Simulation summary

a-Si₂N₂O with 1.7 NH₂/nm², 3.4 OH/nm² and 3.4 NH/nm², recoil ejection of Si(NH2) from the surface, single-trajectory MD, 21.56 eV recoil of the whole Si(NH₂) group along the outward surface normal, 2 Si-O and 1 Si-N bonds to the surface, Si 2.33 Å below the highest atom, 1.18 nm² cell, 0 K
functional: r²SCAN molecular dynamics
remark: a learned potential made the glass
F_restoring on Si(NH₂) at t = 5.59 fs: 10.32 eV/Å
F_restoring on Si(NH₂) at t = 11.47 fs: 12.07 eV/Å
F_restoring on Si(NH₂) at t = 19.14 fs: 6.12 eV/Å
F_restoring on Si(NH₂) at t = 29.23 fs: 3.34 eV/Å
F_restoring on Si(NH₂) at t = 39.73 fs: 2.19 eV/Å
F_restoring on Si(NH₂) at t = 51.73 fs: 1.59 eV/Å